Computed values

Task: estimate the ωB97M-V without VV10//ωB97X-D3(BJ) result for gaseous SiCl2(thf) (name: dichloro(tetrahydrofuran)silicon) (remark: not checked against measurements).
Answer: electronic contribution to the mean static polarizability 16.4 Å^3

Task: estimate the CCSD(T)//ωB97X-D3(BJ) result for the gas-phase electron-impact dissociative ionization TaCl3(OH) + e⁻ → OH⁺ + TaCl3 + 2e⁻ (remark: not checked against measurements; a ground state's spin is unsure).
Answer: E_th (thermochemical, 0 K) 17.75 eV

Task: estimate the r2SCAN meta-GGA result for interstitial Si in NiSi2 [Fm-3m] (having pushed one Ni off its site) (remark: the real crystal may never be dilute in its defects; another form may be the real one).
Answer: relaxation volume in a 192-site supercell 26.5 Å^3, distance from the point-defect atom to the closest nickel atom 2.10 Å and Bader charge of the Si defect atom 0.77 e

Q: What does PBE0-D3(BJ)/SMD//B3LYP-D4 give for the aqueous cleavage of the Hf-O bond of Hf(OH)3-OTi(OH)3 (a cluster model of doped or mixed HfO2) by F⁻ (3 further explicit waters, etchant at 1 mol/L, a path on which the metal first binds the new group) (remark: this method missed its lab check; includes the metal's uptake of water; the metal may hold too few waters; forms with a further bridge, which can be much lower, were left out)?
A: The ΔG of the reactant complex vs. separated reactants (25 °C) is -44.2 kJ/mol, the Gibbs energy of activation Δ‡G for TS1 measured from the isolated reactants (formation of the Hf-F bond, 25 °C) is -2.1 kJ/mol, the G(first intermediate) − G(separated reactants) at 25 °C (intermediate with the bond intact and a new non-water group on the metal) is -62.4 kJ/mol, the G_rel of the 2nd TS (H transfer, 25 °C, reference: reactants at infinite separation) is -15.7 kJ/mol, the ΔG(separated reactants → Int2) at 25 °C, with the bond still intact and a new ligand other than water on the metal is -42.5 kJ/mol and the Gibbs energy ΔG of the Hf–O bond-breaking transition state TS3 at 25 °C referenced to infinitely separated reactants is -7.3 kJ/mol.

Task: estimate the RPBE result for anti-NiAs-type RhB.
Answer: unit-cell edge length a 3.3929 Å and lattice constant c 4.1726 Å
Experiment gives it a = 3.309, c = 4.224 Å (hexagonal).

Task: estimate the r²SCAN ΔSCF on r²SCAN+rVV10 geometries result for a C atom (in C2H5O; bonded to 2 H, O and C) of reacted Si(OEt)4 (split into C6H15O3Si (on O) and C2H5O (on Si)) on dried non-crystalline SiO2 with strained, surface-exposed Si and free OH at an areal density of 1.4 nm⁻² (coverage 0.69 per nm²) (remark: not checked against measurements; one small patch, and a learned potential made the glass; the surface is metastable, as it has a lower form; other products may be lower).
Answer: core-level C 1s binding-energy shift (relative to C bonded to 2 H, O and C in gaseous Si(OEt)4) 0.23 eV, initial-state part of the C 1s shift (relative to C bonded to 2 H, O and C in gaseous Si(OEt)4) 1.02 eV and final-state (screening) part of the C 1s shift (relative to C bonded to 2 H, O and C in gaseous Si(OEt)4) -0.79 eV

Q: What does transition-state theory on optB88-vdW//r²SCAN+rVV10 give for MoCl5 adsorbed on a full inhibitor layer of trimethylamine (bound by NMe3 → C3H8N* + ½ H2; 3.3 per nm²), less one molecule per cell, on bare Mo(110) (1.54 nm² cell, gas at 10 Pa) (remark: not checked against measurements; with estimated vibrations)?
A: The common logarithm of the fraction of sites occupied by the intact molecule at equilibrium at 400 °C, disregarding reactions is 0.0.

Task: estimate the DFT (PBEsol) result for vacancies created by randomly removing Al atoms in Al3Nb [No. 139] (D022 structure, 12.0 per 100 lattice sites, or 16% of the Al sites) (remark: the lattice partly rebuilt itself on relaxing; a cell changed shape, which a film might not allow; not fully relaxed).
Answer: density ρ 4.44 g/cc and relative volume difference from the pristine crystal with the same number of sites (uncertain by 0.5 percentage points or more) -4.0 %

Q: What does B3LYP-D4/C-PCM give for the second activated complex formed as HCl splits the yttrium–oxygen bond of YF2(H2O)-OY(OH)2(H2O) (a cluster mimicking Y2O3) in aqueous solution (3 further explicit waters, etchant at 1 mol/L, its parts already together, a path on which the metal first binds the new group; at this point: Y-O breaks)?
A: The length of the Y–O bond to the leaving group is 3.244 Å and the imaginary frequency (absolute value) is 82 cm-1.

Q: What does r²SCAN+rVV10 give for V_O defect in the interface region of Al2O3 on GaN(0001) (2.7 Å into the amorphous Al2O3 from interface 1, the Ga face, (0001), of GaN against Al2O3, total charge 0, reaction: the O vacancy + H2 → 2 H on its cations) (remark: one path at one site in one model; not checked against measurements)?
A: The E_TS − E(site⁰) − E(H2, gas) is 0.87 eV and the energy of the final state with respect to the neutral site plus free H2 is -0.88 eV.

Q: What does r²SCAN+rVV10 give for atomic F adsorbed on hydroxylated β-Ga2O3(010), with 5.8 terminal OH and 5.8 bridging OH per nm² (coverage 0.73 per nm²) (remark: a bond of the surface opens)?
A: The Bader net charge on the adsorbed molecule or its fragments is -0.78 e, the vacuum level shift upon adsorption is 0.17 eV and the modulus of the adsorbate's Hirshfeld-projected spin magnetic moment is 0.00 μ_B.

Q: What does r²SCAN+rVV10 give for an unsupported 8-cation-layer slab model of the (01-12) surface of α-Al2O3 (corundum, R-3c) (indexed on a 4.8 × 4.8 × 13.0 Å cell, with 2 HF taken up on each face per 24 Å² cell) (remark: not checked against measurements)?
A: The average bond distance in metal layer 1 counting inward from the surface (mean of top and bottom) is 1.856 Å, the average bond distance in metal layer 2 counting inward from the surface (mean of top and bottom) is 1.896 Å, the average bond distance in metal layer 3 counting inward from the surface (mean of top and bottom) is 1.901 Å and the average bond distance in metal layer 4 counting inward from the surface (mean of top and bottom) is 1.898 Å.

Task: estimate the r²SCAN on r²SCAN+rVV10 geometries result for a surface Ru atom (bonded to O and 9 Ru, and to Cl of the adsorbate; 1.1 Å below the adsorbate-free surface's top heavy atom; one of 2 alike) beside intact adsorbed HfCl4 on Ru(0001)-(2×2) with 0.25 ML of O in hcp sites (coverage 0.99 per nm²).
Answer: Ru Bader charge (ground state) 0.31 e and final-state Bader charge of Ru, including the core-hole charge -0.01 e

Task: estimate the r2SCAN meta-GGA result for substitutional nickel on the silicon site in zincblende GeSi (ordered model, neutral) (remark: rough, as its electronic state depends on the k-points).
Answer: d(Ni–Ge) to the closest Ge atom 2.27 Å, bond-stretching force constant k between Ni and its nearest Ge neighbor 7.9 eV/Å², d(Ni–Ge) for the 2nd closest Ge atom 2.28 Å, radial Ni–Ge force constant k_r (2nd closest neighbouring Ge atom) 7.1 eV/Å², interatomic distance r(Ni–Ge) to the 3rd through 4th closest Ge atoms 2.32 Å and Ni–Ge stretching force constant for the 3rd to 4th nearest Ge atoms 5.5 eV/Å²

Task: estimate the HSE06 hybrid DFT result for ullmannite (NiSbS) (r2SCAN structure).
Answer: ρ₀ × λ, isotropic constant electron mean free path 32.6 ×10⁻¹⁶ Ω m²

Task: estimate the HSE06 on r²SCAN geometries result for an In atom (bonded to 6 O; 3.66 Å from the defect) (the lower in coupling of 2 such) at an O vacancy holding two H (charge 0; as two H on metals; the missing O was bonded to 4 In; nearest metals In at 2.1 Å, In at 2.2 Å, In at 2.3 Å, In at 2.3 Å and In at 3.4 Å) in amorphous In-Ga-Zn-O (In:Ga:Zn = 10:1:1) (remark: such values missed their lab check, which had only other elements; a learned potential made the glass).
Answer: ¹¹⁵In quadrupole coupling C_Q (eQV_zz/h) -202 MHz

Q: What does r²SCAN with HSE06 band edges give for substitutional copper on the carbon site in 3C-SiC (with the pure elements as reservoirs) (remark: not checked against measurements)?
A: The defect formation energy E^f for a mid-gap Fermi level is 5.50 eV and the energetically most favorable charge state, Fermi level halfway between VBM and CBM is 2 e.

Q: What does DFT (PBEsol) give for Ce-alloyed polar Pca2₁ Hf0.5Zr0.5O2 with Ce on 6.25% of cation sites ((111) film at 0% biaxial strain, one quasi-random Hf15Zr15Ce2O64 cell, uniform polarization reversal with oxygen crossing the cation planes, through Pbcm) (remark: the same calculation in r2SCAN+rVV10 missed its lab check; real films switch at far lower fields)?
A: The intrinsic coercive field from max. dE/dP along the path, forward switching is 15.9 MV/cm and the E_c (intrinsic, max. path slope, backward) is 16.1 MV/cm.

Task: estimate the binary-encounter-Bethe (BEB) theory on Hartree-Fock orbitals with an ωB97M-V threshold result for gaseous AlMe3(CO) (name: carbonyltrimethylaluminium) (remark: not checked against measurements).
Answer: total electron impact ionisation cross-section at 10 eV 0.160 Å², total electron impact ionisation cross-section at 12 eV 0.832 Å², total electron impact ionisation cross-section at 15 eV 2.19 Å², total electron impact ionisation cross-section at 20 eV 5.58 Å², total electron impact ionisation cross-section at 30 eV 10.4 Å² and total electron impact ionisation cross-section at 50 eV 14.3 Å²

Q: What does DD-r²SCAN give for substitutional chromium on the hafnium site in baddeleyite-type HfO2 (in its lowest form at each charge) (remark: the supercell may bias an open shell's anisotropy; not checked against measurements)?
A: The gradient of formation energy against tensile biaxial strain, (001) plane, charge -2, p-type limit (E_F at VBM) is -147 meV/% and the strain derivative of the defect formation energy under uniaxial tension along [100], charge state -2, Fermi level at the VBM is -93 meV/%.

Task: estimate the RPBE//rev-vdW-DF2 result for the reaction Ni(Me-amd)2(g) + 2 Al(CH3)3(g) → Ni(s) + 2 Al(Me-amd)(CH3)2(g) + 1/3 C2H2(g) + 4/3 CH4(g) (Me-amd: N,N'-dimethylacetamidinate) (remark: this method missed its lab check, putting depositions too far uphill).
Answer: reaction energy from total electronic energies -3.51 eV, reaction free energy at 200 °C with each gas at 1 bar -3.69 eV, reaction free energy at 300 °C with each gas at 1 bar -3.74 eV and reaction free energy at 400 °C with each gas at 1 bar -3.78 eV

Task: estimate the PBE0-D3(BJ) result for the gas-phase reaction BHBr2 → BBr2 + H (remark: not checked against measurements).
Answer: molar reaction enthalpy at 298 K 415.0 kJ/mol and reaction entropy at 298 K and 1 bar 117 J/(mol K)

Task: estimate the r²SCAN + T-matrix and Boltzmann transport result for substitutional arsenic on the oxygen site in zincite (ZnO) (neutral, 1 unpaired electron, averaged over directions) (remark: this method missed its lab check; leaves out scattering by the defect's spin or reorientation).
Answer: threshold defect concentration (10% decrease in lattice thermal conductivity κ_lat, 300 K) 5.6e+18 cm^-3 and threshold defect concentration (50% decrease in lattice thermal conductivity κ_lat, 300 K) 1e+20 cm^-3

Q: What does scalar-relativistic r²SCAN give for an isolated pair of neutral Sn and Re atoms (lowest electronic state found, relative to the separate atoms) (remark: not checked against measurements; lacks spin-orbit coupling, which matters here)?
A: The potential energy of interaction with the atoms 1.8 Å apart is 7.681 eV, the potential energy of interaction with the atoms 2 Å apart is 0.981 eV, the potential energy of interaction with the atoms 2.2 Å apart is -1.763 eV and the potential energy of interaction with the atoms 2.4 Å apart is -2.641 eV.